Calculated properties

- hafnium zirconium oxide (HfZrO₄) (Pc, #7), F-Ga pair (F_O–Ga_Hf), polar orthorhombic phase, Hf and Zr in alternate (001) planes, charge -1, spin 1/2, on the O site with 2 Hf and 1 Zr at a mean 2.11 Å, about C1 symmetry, nucleus: O with 1 Ga at 2.00 Å and 2 Zr at 2.01 to 2.12 Å, 2.0 Å from the atom with the most spin: DD-PBE0 on HSE06 geometries (remark: this charge is never the stable one) ¹⁷O isotropic hyperfine coupling constant -53.1 MHz, uniaxial hyperfine constant b of the oxygen-17 nucleus (A∥ = a + 2b) -6.10 MHz, ¹⁷O nuclear quadrupole coupling e²Qq/h -2.40 MHz, site spin magnetisation (Voronoi-cell integration) 0.045 electrons
- clean (0001) surface of cobalt, F atom (bonded to W) of intact adsorbed WF6, coverage 1.19 per nm²: RPBE ΔSCF on r2SCAN+rVV10 geometries (remark: its lab check passed, but had no case like this; partly dissociated, with a bond stretched by over 18%) F 1s core-level binding energy relative to EF (calibrated against one experimental peak) 683.80 eV
- reaction AlI₃* → AlI₂* + I* on Al/Ni-terminated NiAl(110) precovered with 3.0 (EtCp) per nm², 1.64 nm² cell: optB88-vdW//rev-vdW-DF2 (remark: the same calculation in rev-vdW-DF2 missed its lab check on clean surfaces' barriers; an adsorbed state may be short-lived; it may split as it lands; the saddle has no imaginary mode on a rigid slab) Ea from the adsorbed reactant 1.37 eV
- interface model 2 of SiO₂ on Si(001), Si dangling bond (backed by three Si, a centre of the Pb family) with added F near the interface, 1.1 Å into the Si from interface 1: HISS (remark: one site in one model; the site was built around H, so may be tight; a lower structure may be missing; not checked against measurements) Eb(F) at constant q = 0 (vs. free F atom, Eb > 0 means bound) 5.56 eV, F binding energy with respect to the isolated atom, Fermi energy at the valence-band edge of Si (positive if binding is favourable) 5.56 eV, Eb vs. free F atom (EF at Si midgap, positive if bound) 5.56 eV, energy required to remove F as a free atom with EF at the bottom of the Si conduction band 5.47 eV
- a-InZnO (In:Zn = 1:3), O atom (bonded to 2 In and 2 Zn; 2.99 Å from the defect) at an O vacancy (charge +2; the missing O was bonded to 1 In and 3 Zn; nearest metals Zn at 2.2 Å, Zn at 2.4 Å, Zn at 2.4 Å, In at 2.6 Å and Zn at 3.1 Å): DFT (r2SCAN) (remark: not checked against measurements; a learned potential made the glass; without the cell's charged background, about 0.2 eV higher per unit of positive charge; with the core hole its sign may differ) O 1s BE shift (initial state only) vs. mean O BE of the defect-free film 0.47 eV, O 1s binding energy shift in the initial-state approximation, relative to the same atom without the defect 0.15 eV
- alpha-GaN, Al-Zn pair (Al_Ga–Zn_Ga), net spin 1 μB at charge 0 and 0 μB at charge -1: hybrid DFT (HSE06) (remark: from an extrapolated curve; such values missed their lab check) Franck–Condon relaxation energy in charge state 0 after a vertical transition from charge state -1 0.38 eV, Huang–Rhys factor S for relaxation in charge state 0 from the geometry of charge state -1 11
- reaction Rh(hfac)(CO)2(g) + 7/4 O3(g) → Rh(s) + 5/4 CF4(g) + 23/4 CO(g) + 7/4 O2(g) + HF(g), hfac: hexafluoroacetylacetonate: ωB97M(2) with measured sublimation enthalpies (remark: the same calculation in ωB97M-V missed its lab check) enthalpy of reaction at 298 K -5.07 eV
- β-Ga2O3 (C2/m), interstitial O, net spin 1 μB at charge -1 and 0 μB at charge -2, in a metastable form at charge -2: HISS (remark: one charge is never the lowest (negative U); one vibration describes it poorly; the host also self-traps holes; such values missed their lab check) emission FWHM at 0 K for hole capture in charge state -2 0.51 eV